Task: estimate the r2SCAN ΔSCF on r2SCAN+rVV10 geometries result for a surface Si atom (bonded to 2 Si, and to F and N of the adsorbate; 3.0 Å below the adsorbate-free surface's top heavy atom) beside reacted NF3 (split into N (on Si) and 3 × F (on Si)) on Si(100)(2×1) with 0.5 ML NH2 and 0.5 ML H paired on each dimer, with NH2 confined to one side of the row (coverage 0.85 per nm²) (remark: other products may be lower).
Answer: Si 2p3/2 binding energy (referenced to the vacuum level of the adsorbate-free surface, calibrated to one measured line) 105.01 eV, binding energy offset of the silicon 2p3/2 photoemission peak from the substrate's own peak 1.77 eV, initial-state component of the Si 2p3/2 binding energy shift with respect to the substrate line 1.15 eV and final-state component of the Si 2p3/2 CLS (referenced to the substrate line) 0.62 eV